DFT results

formula	space group	case	functional	remark	result
amorphous GaZnO_x (Ga/Zn = 1/5)	-	O atom (bonded to 4 Zn at 1.95 to 2.08 Å) (the higher in coupling of 2 such), defect-free, quenched sample 4	LAK on r2SCAN geometries	such values missed their lab check; a learned potential made the glass	¹⁷O quadrupole coupling constant (C_Q) 2.06 MHz
amorphous GaZnO_x (Ga/Zn = 2/1)	-	O atom (bonded to 2 Ga and 1 Zn; 3.07 Å from the defect) at interstitial H (charge +1; as a hydroxyl; nearest metals Ga at 2.4 Å, Ga at 2.6 Å, Zn at 2.6 Å, Ga at 2.6 Å and Zn at 3.2 Å)	LAK on r2SCAN geometries	such values missed their lab check; a learned potential made the glass	¹⁷O quadrupole coupling constant (C_Q) 5.14 MHz
In vacancy close to the interface between Al2O3 and the cation-terminated (001) surface of In0.5Ga0.5As	-	3.3 Å into the In0.5Ga0.5As from interface 2, the lower cation-terminated (001) face of In0.5Ga0.5As against Al2O3, at a site bonded to 4 As	HSE06	one site in one model; one charge is only metastable; the defect moves or rebonds away from this site; includes a wider rearrangement of the stack; this method missed its lab check; includes rebonding	total mass-weighted displacement, +1/0 35.8 amu^½ Å
silicon (111) surface, initially bare with a (2×2) adatom and rest-atom structure, with 15.6 × 10¹⁴ F atoms/cm² adsorbed	-	removal of one surface atom as SiF4(g), 1.53 nm² cell	r2SCAN+rVV10	not checked against measurements; a rebuilt layer, which a real surface needn't reach; an upper bound	ΔE_rem (minimum over sites found, any ligands supplied by the surface) 2.16 eV
amorphous mixed oxide of indium, gallium and zinc in the atomic proportions 2:3:1	-	O atom (bonded to 1 In and 2 Ga; to 1 In and 3 Ga without the defect; 2.60 Å from the defect) at an O vacancy holding one H (charge -1; as H on metal; the missing O was bonded to 1 In, 2 Ga and 1 Zn; nearest metals Zn at 1.6 Å, Ga at 2.0 Å, Ga at 2.1 Å, In at 2.5 Å and Ga at 2.9 Å)	LAK on r2SCAN geometries	such values missed their lab check; a learned potential made the glass; it may ionize in a larger cell; metals trap two of the electrons, and in HSE06 such forms are almost never as stable as charge +1	¹⁷O quadrupole coupling constant (C_Q) -4.58 MHz
amorphous InZnO_x (In/Zn = 2/1)	-	Zn atom (bonded to 5 O at 1.90 to 2.48 Å), defect-free, quenched sample 4	LAK on r2SCAN geometries	such values missed their lab check; a learned potential made the glass	⁶⁷Zn C_Q 47.3 MHz
amorphous mixed oxide of indium, gallium and zinc in the atomic proportions 1:1:4	-	In atom (with a share of the trapped electrons; neighbours O at 2.08, 2.15, 2.24, 2.41 and 2.48 Å; nearest metal Ga at 2.58 Å; 1.77 Å from the defect) at an O vacancy with one H 4.2 Å away (charge -1; as H on metal; the missing O was bonded to 1 In and 3 Zn; the metals nearest to the vacant site are Ga at 1.5 Å, In at 1.8 Å, Zn at 2.5 Å, Zn at 2.6 Å and Zn at 3.3 Å)	r2SCAN	such values missed their lab check, which had only other elements; a learned potential made the glass; metals trap two of the electrons, and in HSE06 such forms are almost never as stable as charge +1	quadrupole coupling constant C_Q of ¹¹⁵In 335 MHz; quadrupolar asymmetry parameter ηQ 0.84
amorphous In-Ga-Zn oxide (In:Ga:Zn = 4:1:1)	-	In atom (bonded to 6 O; to 5 O without the defect; 2.56 Å from the defect) at interstitial H (charge +1; as a hydroxyl; nearest metals Zn at 2.4 Å, Zn at 2.5 Å, In at 2.6 Å, Ga at 2.6 Å and Ga at 2.8 Å)	HSE06 on r2SCAN geometries	such values missed their lab check, which had only other elements; a learned potential made the glass	quadrupole coupling constant C_Q of ¹¹⁵In -315 MHz
α-Al2O3	R-3c	calcium-zirconium pair (Ca_Al–Zr_Al), in its lowest form at each charge	HSE06	not checked against measurements	relaxation volume ΔV_rel of the 0 charge state 22.6 Å³; biaxial strain coefficient of the formation energy, (001) plane, tensile strain positive, charge state q = 0 -686 meV/%; slope of defect formation energy vs. axial tensile strain, uniaxial stress in the [100] direction, q = 0 -241 meV/%
Ru	P6₃/mmc, No. 194	Mo on one Ru site paired with F displaced from the center of a second, vacant Ru site, 3.54 Å pair in a 96-site cell, parent sites 4.27 Å apart, 3 host atoms common to both first shells, F–Ru coordination number 3	r2SCAN	this method missed its lab check on indium's pairs in Cu and Ag; may include binding to the vacancy beside F; the interaction reaches far, so further shells and periodic images may matter	Eb (positive if bound) -0.110 eV
Au_1 on monolayer MoTe2	-	-	transition-state theory on PBEsol with r2SCAN+rVV10's prefactor	the same calculation in r2SCAN+rVV10 missed its lab check on barriers; only a scale, as the barrier is under 3 kT	per-path rate constant for hopping in the lowest-barrier direction at 400 °C 1.1e+11 s⁻¹
the reaction NH3* + I* → NH2* + HI* on Al-terminated Ni2Al3(10-11)	-	-	optB88-vdW//rev-vdW-DF2	not checked against measurements	ΔE_rxn (species adsorbed separately) 1.24 eV
bare TiN(100)	-	ordered monolayer of the thiol C11H25NS (R-SH → RS* + ½ H2, R = 11-aminoundecyl), 4.48 molecules per nm², 2 per cell	r2SCAN+rVV10 on rev-vdW-DF2 geometries	not checked against measurements	energy of reaction per attached molecule starting from the unfunctionalised substrate and the gas (negative if downhill) -2.29 eV; surface work function prior to functionalisation 2.78 eV
elementary step acac* + HCOOH* -> Hacac* + HCOO* on the Rh(100) surface	-	Hacac: acetylacetone (enol), acac: acetylacetonate	harmonic transition-state theory on RPBE//rev-vdW-DF2	-	base-10 logarithm of the per-site reverse rate constant in s⁻¹ at 300 °C and unit coverages 9.5
amorphous InGaO_x (In/Ga = 1/5)	-	O atom (of a hydroxyl; neighbours Ga at 1.91 Å (which has 4 O), Ga at 2.03 Å (5 O); H at 1.005 Å; 1.0 Å from the defect) at interstitial H (charge -1; as a hydroxyl; nearest metals Ga at 2.5 Å, Ga at 2.5 Å, Ga at 2.6 Å, Ga at 2.6 Å and Ga at 2.9 Å)	r2SCAN	not checked against measurements; a learned potential made the glass; metals trap two of the electrons, and in HSE06 such forms are almost never as stable as charge +1; includes a lasting rearrangement of the glass; without the cell's charged background, about 0.2 eV higher per unit of positive charge; with the core hole its sign may differ	O 1s binding energy shift without final-state effects, relative to the O average in the defect-free film 0.77 eV; defect-induced initial-state shift in the O 1s binding energy of the same atom 0.82 eV
wurtzite AlN with Zn on 8.33% of the cation sites and Ti on 8.33% of the cation sites	-	(0001) film at -3% biaxial strain, one quasi-random Al40Zn4Ti4N48 cell, lowest unconstrained path found for polarization reversal in 48 formula units	PBEsol	not checked against measurements; may be too low	transition-state energy for polarization switching, relative to the initial polar state 89.9 meV per formula unit
amorphous In-Ga oxide (In:Ga = 1:1)	-	O atom (bonded to 2 In and 1 Ga; 2.88 Å from the defect) at an O vacancy (charge 0; the missing O was bonded to 1 In and 2 Ga; nearest metals Ga at 1.4 Å, In at 1.9 Å, Ga at 2.2 Å, In at 3.6 Å and Ga at 3.7 Å)	LAK on r2SCAN geometries	such values missed their lab check; a learned potential made the glass	¹⁷O quadrupole coupling constant (C_Q) 5.23 MHz
amorphous InGaO_x (In/Ga = 1/2)	-	In atom (bonded to 6 O; to 5 O without the defect; 3.38 Å from the defect) at an O vacancy with one H 3.6 Å away (charge -1; as H on metal; the missing O was bonded to 1 In and 2 Ga; the metals nearest to the vacant site are In at 1.5 Å, Ga at 1.7 Å, In at 2.5 Å, Ga at 3.0 Å and Ga at 3.3 Å)	r2SCAN	such values missed their lab check, which had only other elements; a learned potential made the glass; metals trap two of the electrons, and in HSE06 such forms are almost never as stable as charge +1	quadrupole coupling constant C_Q of ¹¹⁵In 153 MHz; quadrupolar asymmetry parameter ηQ 0.45
Au	Fm-3m	substitutional La on the Au site at the (111) intrinsic stacking fault	PBEsol on rescaled r2SCAN geometries (VASP)	not checked against measurements	segregation energy at the site closest to the fault plane (negative = bound) -0.103 eV
step HBr* → Br* + H* on the Al-terminated Al3Ti(110) surface with a Br precoverage of 8.6 nm⁻²	-	1.4 nm² cell	RPBE//rev-vdW-DF2	the surface itself rearranges; the layer rearranges into a lower form than its reference; the layer has a lower arrangement that the search missed; counts from the reactant's rearranged layer; may include a further rebuilding of the surface	reaction barrier measured from the adsorbed reactant 1.52 eV
HfSiO4	I41/amd	Co on Hf's site, in its lowest form at each charge	DD-r2SCAN	the supercell may bias an open shell's anisotropy; not checked against measurements	lowest eigenvalue of the elastic dipole tensor in charge state 0 (positive for lattice expansion) -9.4 eV; middle principal value of the elastic dipole tensor Pij at q = 0 (positive = expands the crystal) -3.8 eV; maximum eigenvalue of the elastic dipole tensor Pij for q = 0 (positive = expansive) -0.4 eV
gas-phase ligand-exchange reaction TiBr4 + Ga(CH3)3 → Ti(CH3)Br3 + Ga(CH3)2Br	-	-	r2SCAN-D4//ωB97X-D3(BJ)	not checked against measurements	singlet TS enthalpy at 298 K with respect to the isolated reactants (step 1 of 2) 3.6 kJ/mol
GaN	-	boron-beryllium pair (B_Ga–Be_Ga), charge 0, spin 1/2, about Cs symmetry, nucleus: N with 1 B at 1.67 Å and 3 Ga at 1.98 to 2.00 Å, 2.51 Å from the atom with the most spin	PBEsol on HSE06 geometries	-	isotropic ¹⁴N hfcc 14.8 MHz; dipolar hyperfine coupling T of ¹⁴N (A∥ = A_iso + 2T) 5.19 MHz; ¹⁴N quadrupole coupling constant e²qQ/h 1.06 MHz; net spin within the atom's Voronoi cell 0.101 electrons
atomic H adsorbed on Al/Co-terminated CoAl(110) precovered with 17.6 Co per nm²	-	0.91 nm² cell	r2SCAN+rVV10//rev-vdW-DF2	the same calculation in rev-vdW-DF2 missed its lab check on clean surfaces; the energy of spin polarization is rev-vdW-DF2's; the slab's lower magnetic state isn't used	reaction energy of formation from gaseous H2 -0.77 eV